First-principles data

MgCuAgGeO4 [I-4, No. 82] by GGA-PBEsol (remark: doubtful: the cell and its end members may not have kept one structure) -> energy of mixing from MgAg2GeO4 and MgCu2GeO4 in the I-4 structure 7.268 meV/atom